First-principles data

Compound; Space group; Case; Method; Remark; Result
Ga₂Al₄P₃As₃; Cm; Sb substituting for P (Sb_{P}) (site 3 of 3), 1 of 6 replaced; r2SCAN; -; "theoretical largest E_g near the Fermi energy 1.510 eV; theoretical HOMO-LUMO gap 1.510 eV"
VFe₄Au; F4̄3m; neutral vanadium-on-Fe antisite defect, vs. pure elements, 24 atoms/cell; r2SCAN; doubtful; defect formation energy 0.21 eV
CaZrO3; Cmcm; (010) surface, 15.5 Å film; HSE06; -; "average distance from each atom to its closest neighbor 2.116 Å; slab thickness d between the centres of the outermost atoms 14.53 Å; shortest interatomic contact 2.030 Å"
YRu₂Ga₂B; P4/mmm; neutral missing Ga atom (v_{Ga}), vs. pure elements, 24 atoms/cell; r2SCAN+D3(BJ)+SOC; -; defect formation energy 2.68 eV
Hf₃CuZn₈; Cm; -; SOGGA; -; DOS within ~0.4 eV of E_F 0.610 states/eV per atom
β-ZrSi; Cmcm; (100) surface, 11.2 Å film; HSE06; -; DOS within ~0.2 eV of E_F 0.480 states/eV per atom
Mg₃MnN₃; Cmcm; C substituting for N (C_{N}) (6-fold site), 1 of 12 replaced; r2SCAN; -; substitution energy E_sub 2.78 eV
CaPt₄Ge₂(001); P4₂/mnm; 3.9-Å-thick slab; PBEsol; -; surface energy γ 1.41 J/m²
Cr₃C(010); Pnma; 9.9-Å-thick slab; HSE12s; -; DOS within ~0.2 eV of E_F 0.538 states/eV per atom
SnSi₃; P3m1; -; TM; -; DOS within ~0.4 eV of E_F 0.123 states/eV per atom
Ca₂Pt₃Cu; R3̄m; Mn substituting for Cu (Mn_{Cu}), 1 of 4 replaced; PBEsol; -; substitution energy E_sub 0.15 eV
Rb₃Na₆Sb₂AsO₁₂; I222; -; PBEsol; -; formation energy per atom -1.67 eV per atom
TiN₃Cl₃; P1̄; neutral missing Cl atom (v_{Cl}) (site 2 of 3), supercell of 28 atoms; Hartree-Fock; -; "total spin magnetic moment of the cell 1 μB; maximum site-projected spin moment 0.821 μB"
WPt₄Cu₃; C2/m; neutral Cu-on-Pt antisite defect (Cu_{Pt}), vs. pure elements, 32 atoms/cell; r2SCAN; -; defect formation energy 0.79 eV
Zr₃Ni₄Bi₂Sb₂; Fmm2; neutral Bi-on-Zr antisite defect (Bi_{Zr}) (site 1 of 2), supercell of 33 atoms; r2SCAN; -; "mean outward displacement of first-shell atoms from the defect site 0.041 Å; maximum host-atom displacement Δr_max 0.120 Å"
PbSiGe₃O₉; P6̄c2; -; r2SCAN; -; "density ρ 5.354 g/cm3; average distance from each atom to its closest neighbor 1.812 Å; lattice parameter along the a axis 6.590 Å; unit-cell parameter c 9.849 Å; mean Si–neighbor distance (4 nearest neighbors) 1.783 Å; mean Ge–neighbor distance (4 nearest neighbors) 1.747 Å"
VMo₂TaS₈; Pmm2; In substituting for Mo (In_{Mo}) (site 2 of 2), 1 of 4 replaced; r2SCAN; -; DOS within ~0.4 eV of E_F 0.457 states/eV per atom
Hf₂MnPd₉; P4/mmm; Sc substituting for Hf (Sc_{Hf}), 1 of 4 replaced; HSE06; -; "DOS within ~0.4 eV of E_F 0.342 states/eV per atom; electron spin polarization in an energy window around E_F -5.33 %; total spin magnetic moment of the cell 9.409 μB; maximum site-projected spin moment 4.532 μB"
WMo₃Se₆Te₂; P6̄m2; -; r2SCAN+D3(BJ); -; "lattice parameter along the a axis 3.358 Å; unit-cell parameter c 26.59 Å"
CaRh₂Si₂(100); I4/mmm; 4.0-Å-thick slab; r2SCAN; -; surface energy γ 1.76 J/m²
LaYAgZn(110); F4̄3m; 12.9-Å-thick slab; r2SCAN; -; DOS within ~0.2 eV of E_F 0.897 states/eV per atom
Ba₂Au₄Ga₃Sb; P4̄m2; Ge substituting for Sb (Ge_{Sb}), 1 of 4 replaced; PBEsol; -; DOS within ~0.4 eV of E_F 0.494 states/eV per atom
Sc₄HfTiO₁₀; Amm2; -; SCAN; doubtful: it includes the strain energy of another functional's geometry; mixing energy relative to Sc₂TiO₅ and Sc₂HfO₅ in the Cmcm structure 1.559 meV/atom
Cu₂SnS₃(100); Cmc2₁; 11.4-Å-thick slab; HSE06; -; theoretical energy gap 1.27 eV